DFT results

Crystal & Space group & Functional & Result \\
\hline
Rb3NaU2S6 & C2/m, no. 12 & HSE06 & calculated Eg 2.4 eV \\
Rb3LiTh2S6 & C2/m, no. 12 & r²SCAN+rVV10 & effective mass of electrons 0.90 m₀ \\
Ba2Al3Si & Pmm2 & r²SCAN & calculated Eg 0.0 eV \\
Ba3O2(AsO4) & Cmc21, no. 36 & r²SCAN & E_hull 103 meV per atom; cohesive energy 5.01 eV atom⁻¹; mass density 4.89 g cm⁻³ \\
K2CoI5 & I4mm, no. 107 & r²SCAN+U+rVV10 & magnetization M 0.2 μB per atom \\
Ta4FePt & P4/mcc & r²SCAN & N(EF) with SOC 0.86 per eV per atom; cohesive energy with SOC 6.89 eV atom⁻¹ \\
Zr2Fe3Ni & P63/mmc & r²SCAN & ε1 at 633 nm -3.3; imaginary part of the relative permittivity at 633 nm 29 \\
PbUCl6 & P-31c & r²SCAN+U & magnetization M 0.2 μB per atom \\